Fr4ZnSb2 [No. 166] by DFT-PBEsol → frequency of the lowest Γ-point optical mode (negative values denote imaginary frequencies) 18.88 cm⁻¹
CuBi2VO6 [No. 12] by DFT-PBEsol → frequency of the lowest Γ-point optical mode (negative values denote imaginary frequencies) -102.5 cm⁻¹